Simulation summary

HSE gives an ultrathin sheet of GeSeTe (-1% biaxial strain in its plane) a DOS within ~0.2 eV of EF of 0.321 states/eV per atom, an energy difference ΔE with respect to the unstrained lattice of 3.429 meV per atom and an average in-plane stress (tensile positive) of -1.052 N/m.